Calculated properties

compound  system  functional  remark  result
fluorine-passivated Si(100)-2×1 surface with a single F on every dimer atom  surface Si atom (bonded to F and 2 Si, and to F of the adsorbate; 1.5 Å below the adsorbate-free surface's top heavy atom) beside reacted hexafluorobutadiene (split into C4F5 (on Si) and F (on Si)), adsorbate coverage of 0.85 per nm²  PBEsol ΔSCF on r2SCAN+rVV10 geometries  its lab check passed, but had no case like this; other products may be lower  binding energy E<sub>b</sub> of the silicon 2p3/2 level with respect to the vacuum level of the surface without adsorbates (calibrated to one measured line) 107.68 eV; Si 2p3/2 BE shift from the substrate signal 2.05 eV
bare (010) surface of NiSi (space group Pnma, b < a and b < c)  surface Si atom (bonded to 6 Ni, and to Nb of the adsorbate; 1.5 Å below the adsorbate-free surface's top heavy atom) beside reacted NbCl5 (split into Cl3Nb (on Ni and Si), Cl (on Si) and Cl (on Ni and Si)), adsorbate coverage of 0.89 per nm²  RPBE ΔSCF on r2SCAN+rVV10 geometries  its lab check passed, but had no case like this; the thin slab distorts; the surface is metastable, as it has a lower form; other products may be lower  E<sub>B</sub>(Si 2p3/2) (E<sub>F</sub> = 0, calibrated to one experimental line) 99.41 eV; Si 2p3/2 BE shift from the substrate signal -0.27 eV
bare Si<sub>0.5</sub>Ge<sub>0.5</sub>(100) in the p(2×2) buckled-dimer reconstruction  surface Si atom (bonded to Si and 2 Ge, and to N of the adsorbate; 0.4 Å below the adsorbate-free surface's top heavy atom) beside intact adsorbed SiMe3(NMe2), adsorbate coverage of 0.82 per nm²  PBEsol ΔSCF on r2SCAN+rVV10 geometries  its lab check passed, but had no case like this; one random arrangement of the alloy  binding energy E<sub>b</sub> of the silicon 2p3/2 level with respect to the vacuum level of the surface without adsorbates (calibrated to one measured line) 104.94 eV; Si 2p3/2 BE shift from the substrate signal 0.64 eV
F-terminated monoclinic HfO<sub>2</sub>(001) (7.6 bridging F/nm²)  Si atom (bonded to 3 C and Cl) of intact adsorbed SiMe3Cl, adsorbate coverage of 0.95 per nm²  r2SCAN ΔSCF on r2SCAN+rVV10 geometries  its lab check passed, but had no case like this; one of several forms of this termination; the surface is metastable, as it has a lower form; at best metastable, as a reacted form is lower  binding energy E<sub>b</sub> of the silicon 2p3/2 level with respect to the vacuum level of the surface without adsorbates (calibrated to one measured line) 107.16 eV
α-cristobalite SiO2(101) with 4.9 Cl per nm²  surface Si atom (bonded to 3 O, and to C of the adsorbate; 2.3 Å below the adsorbate-free surface's top heavy atom) beside reacted AlMe3 (split into C2H6AlCl (with Cl from the slab, with no bond to the surface) and CH3 (on Si)), coverage 0.61 per nm²  r2SCAN ΔSCF on r2SCAN+rVV10 geometries  its lab check passed, but had no case like this; other products may be lower  binding energy E<sub>b</sub> of the silicon 2p3/2 level with respect to the vacuum level of the surface without adsorbates (calibrated to one measured line) 108.17 eV; Si 2p3/2 BE shift from the substrate signal -0.87 eV; Si 2p3/2 initial-state shift vs. the substrate line -0.81 eV; final-state (screening) contribution to the Si 2p3/2 binding energy shift from the substrate line -0.06 eV
pristine β-Si<sub>3</sub>N<sub>4</sub>(10-10)  surface Si atom (bonded to 3 N, and to Cl of the adsorbate; 0.3 Å above the adsorbate-free surface's top heavy atom) beside intact adsorbed SiH2Cl2, adsorbate coverage of 0.76 per nm²  HSE06 ΔSCF on r2SCAN+rVV10 geometries  its lab check passed, but had no case like this; at best metastable, as a reacted form is lower  binding energy E<sub>b</sub> of the silicon 2p3/2 level with respect to the vacuum level of the surface without adsorbates (calibrated to one measured line) 108.39 eV; Si 2p3/2 BE shift from the substrate signal 0.95 eV